DFT results

[r2SCAN] 4H-silicon carbide, Al atom occupying a Si lattice site neighboring a Ti atom occupying a Si lattice site, 4H polytype, charge state -1, first Si site: 4 C neighbours at 1.89–1.90 Å, second Si site: 4 C neighbours at 1.88–1.89 Å (remark: such values missed their lab check): initial-state C 1s binding-energy shift from the perfect crystal (one atom 1.2 Å from the defect's centre) = -1.20 eV, initial-state C 1s binding-energy shift from the perfect crystal (mean over 2 atoms 2.5 Å from the defect's centre, the lower in value of 2 sorts there) = -1.05 eV, initial-state C 1s binding-energy shift from the perfect crystal (mean over 2 atoms 2.5 Å from the defect's centre, the higher in value of 2 sorts there) = -0.73 eV, initial-state Si 2p binding-energy shift from the perfect crystal (one atom 2.7 Å from the defect's centre) = -0.47 eV, initial-state C 1s binding-energy shift from the perfect crystal (one atom 3.4 Å from the defect's centre, the lower in value of 2 sorts there) = -1.01 eV, initial-state C 1s binding-energy shift from the perfect crystal (one atom 3.4 Å from the defect's centre, the higher in value of 2 sorts there) = -0.68 eV